First-principles data

Compound; Symmetry; Functional; Formation energy [eV per atom]
Y8Zn2S; #12; r2SCAN; -0.52
C20H17NO2; #1; r2SCAN+rVV10; -0.11
Ca8PdAu2; #8; r2SCAN; -0.44
Sc3Zr; #194; r2SCAN; 0.03
NiCu2Al2; #15; r2SCAN; -0.34
RbGdCu2P2; #164; r2SCAN; -0.82
Fe2Rh9Pd; #123; r2SCAN; -0.04
ThV2O7·2H2O; #2; r2SCAN; -2.31
Ca4In2O; #141; r2SCAN; -1.27
CsV2OS2; #123; r2SCAN; -1.78
C14H18Cl2N2PdS2; #14; r2SCAN+rVV10; -0.14
C9H11NO3S; #2; r2SCAN+rVV10; -0.12